Pb2CoAs2O8 (C2/m) by PBE+U => E_f -1.66 eV per atom
Al₂AsSb (P4̄m2) by SevenNet-l3i5 (machine-learned potential) => E_f -0.30 eV per atom
KMnSbO₄ (R3̄) by PBE+U => E_f -1.94 eV per atom
AgH₄InO₄ (P2/m) by DFT (LDA) (remark: doubtful: it includes the strain energy of another functional's geometry) => E_f -1.15 eV per atom
Na₂MnFeO₃ (P2₁2₁2₁) by PBE+U => E_f -1.66 eV per atom
MnCo₃Ni (R3m) by PET-OMat-S (machine-learned potential) => E_f 0.04 eV per atom
Mg₂LaTaO₆ (P4/mmm) by DFT-r2SCAN => E_f -2.09 eV per atom
GaBNP (P6̄m2) by DFT (LDA) => E_f -0.19 eV per atom
AgRu (P6̄m2) by DFT-PBE => E_f 0.58 eV per atom
Ba2OCl2 (Ibam) by vdW-DF-cx => E_f -2.98 eV per atom
FeCo₂NiB₄ (Pm) by DFT (LDA) => E_f -0.47 eV per atom
GaSb₂PAs₂ (I4̄m2) by PET-MAD-S 1.6 (machine-learned potential) => E_f 0.25 eV per atom